* Sc3Si (No. 62): r²SCAN 44 component of the elastic stiffness tensor in Voigt notation 49.6 GPa, 55 component of the elastic stiffness tensor in Voigt notation 44.4 GPa, 66 component of the elastic stiffness tensor in Voigt notation 64.2 GPa